{"formula": "CTe2", "sg": "Pbcn", "case": "+1.6% biaxial strain in the (001) plane, other dimensions held", "xc": "GW (G₀W₀@r2SCAN)", "calculated minimum direct band gap [eV]": 2.559}
{"formula": "strontium cadmium hydride (SrCd2H6)", "sg": "C2/m", "xc": "GLLB-SC", "calculated minimum direct band gap [eV]": 4.141}
{"formula": "As2BaO6", "sg": "C2/c", "case": "uniaxially strained by -1.5% along [001]", "xc": "PBEsol", "calculated minimum direct band gap [eV]": 2.950}
{"formula": "CuNa5O2Te", "sg": "P4/mmm", "case": "[100]–[001] shear strain: +1.2%", "xc": "PBEsol", "calculated minimum direct band gap [eV]": 1.662}
{"formula": "GaAlAs2", "sg": "Pmc21", "xc": "HSE12s", "calculated minimum direct band gap [eV]": 1.926}
{"formula": "Hf3S5Te3Zr", "sg": "P3m1", "case": "under biaxial strain of +2.4% in the (0001) plane, other dimensions fixed", "xc": "HSE06+D3(BJ)", "calculated minimum direct band gap [eV]": 0.796}
{"formula": "C26H12S8", "sg": "P-1", "xc": "HSE06+D3(BJ)", "calculated minimum direct band gap [eV]": 2.112}
{"formula": "C18H10Cl2N2", "sg": "P21/c", "xc": "LDA", "calculated minimum direct band gap [eV]": 2.139}
{"formula": "La2TaNbO8", "sg": "C2", "xc": "HSE06", "calculated minimum direct band gap [eV]": 5.625}
{"formula": "Ag2LiSbTe4", "sg": "I-42m", "xc": "HSE06", "calculated minimum direct band gap [eV]": 0.801}
{"formula": "cinnabar-type CdTe", "case": "[11-20]–[1-100] shear strain: +3%", "xc": "AM05", "calculated minimum direct band gap [eV]": 0.231, "experiment": "unstrained CdTe (zincblende, F-43m): band gap = 1.43 eV (298 K)"}
{"formula": "beta-In2Se3", "xc": "TASK", "calculated minimum direct band gap [eV]": 1.188, "experiment": "smallest direct gap = 1.16 eV (β, in the basal plane, 300 K, optical absorption)"}